{"compound": "Sc(CH3C(O)CHC(CH2)O)(acac)2 adsorbed on Al/Sc-terminated Al3Sc(111)", "system": "acac: acetylacetonate", "method": "r2SCAN+rVV10//rev-vdW-DF2", "remark": "the same calculation in rev-vdW-DF2 missed its lab check", "formation energy referenced to solid Sc and gas-phase CH₄, H₂O and H₂ [eV]": 9.06}
{"compound": "Ru(0001) with adsorbed CH₃CH₂C(O)CHCCHC", "method": "rev-vdW-DF2", "remark": "this method missed its lab check", "E_form (ref. CH₄(g), H₂O(g), H₂(g)) [eV]": 5.44}